When Sr on Mg's site in rutile MgF2 (P42/mnm) is calculated with r²SCAN, the Sr–F nearest-neighbour bond length for charge 0 is 2.27 Å and the displacement of Sr from the lattice site in charge state 0 is 0.02 Å.